Calculated properties

Within r2SCAN+rVV10, B3PAsSb (space group Imm2) is found to have a me* of 0.33 mₑ.